DFT results

r²SCAN run on K3LiMg2Mn2Zn7P8Te (space group Cm) finished: formation energy per atom = -0.57 eV/atom
r²SCAN run on Sc2Ag (space group I4/mmm) (remark: the magnetic order is undecided) finished: largest site-resolved magnetic moment = 0.47 μB, magnetic polarization J = 0.30 T, abs(P(E_F)) = 43 %, FM stabilisation energy against the most favourable competing order = 0.1 meV per magnetic atom